Computed values

With r²SCAN+rVV10, we obtain for MnSbO (P4/nmm) an in-plane strain for the best simple symmetry-conserving match to the iron (001) substrate of 1.8 %.